Computed values

Experimentally, ZnF2 (rutile, P42/mnm) has a refractive index of 1.497 (single crystal). According to r2SCAN+rVV10 shifted to the HSE06 gap, zinc fluoride [Cmce, orthorhombic] has a refractive index extrapolated to infinite wavelength of 1.49, an electronic dielectric constant of 2.23, a refractive index at 589 nm of 1.50, an optical anisotropy Δn in the long-wavelength limit of 0.054, a birefringence Δn at 589 nm of 0.056 and an Abbe number of 88.
At the r2SCAN level, Ag5Ca2Ga3 [Cmc2_1, orthorhombic] shows an E_form of -0.24 eV per atom.